{"compound": "clean (2 × 1) Si(001) surface", "system": "band of the antisymmetric C-H stretch of CH3 bonded to Si (2 modes per cell) at the reacting site after the step SiH3CH3(g) → SiH2CH3* + H* (at the two atoms of one dimer (bare Si and bare Si)), cell area 2.4 nm²", "method": "r2SCAN+rVV10", "remark": "the product may have lower forms", "minimum harmonic wavenumber among the band's modes [cm⁻¹]": 3102, "max. harmonic freq. in the band [cm⁻¹]": 3111}